Crystal & Symmetry & Case & Theory & Result \\
\hline
CuZn$_2$AlSe$_4$ & I-42m & sodium in an interstitial position & the study of a defect (r2SCAN, against HSE06's band edges) & defect formation energy E$_f$ (E$_F$ at midgap, most favorable chemical potentials) 2.03 eV; interstitial E$_f$ at E$_F$ = E$_g$/2 (elemental chemical potential) 0.14 eV \\
Mg$_4$CdTe$_5$ & P3m1 & indium at the magnesium position & the study of a defect (r2SCAN+rVV10, against HSE06's band edges, with one trapped carrier's self-interaction removed) & defect formation energy E$_f$ (E$_F$ at midgap, most favorable chemical potentials) 0.32 eV \\
BeGeAsP & Cc & silicon at the phosphorus position & the study of a defect (r2SCAN, against HSE06's band edges) & defect formation energy E$_f$ (E$_F$ at midgap, most favorable chemical potentials) 1.47 eV \\
CdBe$_4$Te$_5$ & I-4m2 & arsenic at the tellurium position & the study of a defect (r2SCAN+rVV10, against HSE06's band edges) & defect formation energy E$_f$ (E$_F$ at midgap, most favorable chemical potentials) -0.24 eV; E$_{form}$ (lowest-energy defect site, midgap E$_F$, growth conditions favouring the defect) -0.24 eV \\
Bi4SiSe7 & P-3m1 & S on Si's site & the study of a defect (r2SCAN+rVV10, against HSE06's band edges) & defect formation energy E$_f$ (E$_F$ at midgap, most favorable chemical potentials) -0.43 eV \\
CuAu-ordered InGaSb$_2$ & P-4m2 & phosphorus in an interstitial position & the study of a defect (r2SCAN+rVV10, against HSE06's band edges) & defect formation energy E$_f$ (E$_F$ at midgap, most favorable chemical potentials) 2.57 eV; interstitial E$_f$ at E$_F$ = E$_g$/2 (elemental chemical potential) 1.96 eV \\
Cd2Zn2TeSe3 & C2 & As on Se's site & the study of a defect (r2SCAN+rVV10, against HSE06's band edges) & defect formation energy E$_f$ (E$_F$ at midgap, most favorable chemical potentials) 0.62 eV \\
MgCd$_3$O$_4$ & P-43m & fluorine in an interstitial position & the study of a defect (r2SCAN, against HSE06's band edges, with one trapped carrier's self-interaction removed) & defect formation energy E$_f$ (E$_F$ at midgap, most favorable chemical potentials) 2.70 eV; interstitial E$_f$ at E$_F$ = E$_g$/2 (elemental chemical potential) -0.63 eV \\
Ag$_2$Al$_2$SeS$_3$ & C2 & chromium at the aluminum position & the study of a defect (r2SCAN, against HSE06's band edges) & defect formation energy E$_f$ (E$_F$ at midgap, most favorable chemical potentials) 1.29 eV \\
Ag$_2$HgSiSeS$_3$ & Cm & bismuth at the sulfur position & the study of a defect (r2SCAN, against HSE06's band edges) & defect formation energy E$_f$ (E$_F$ at midgap, most favorable chemical potentials) 1.76 eV; E$_{form}$ (lowest-energy defect site, midgap E$_F$, growth conditions favouring the defect) 1.75 eV \\
Ag$_2$CuAsO$_4$ & P1 & palladium at the silver position & the study of a defect (r2SCAN, against HSE06's band edges) & defect formation energy E$_f$ (E$_F$ at midgap, most favorable chemical potentials) 0.93 eV \\
Cu2ZnSnS4 & I-42m & interstitial Na & the study of a defect (r2SCAN, against HSE06's band edges) & defect formation energy E$_f$ (E$_F$ at midgap, most favorable chemical potentials) 1.91 eV; interstitial E$_f$ at E$_F$ = E$_g$/2 (elemental chemical potential) 0.13 eV \\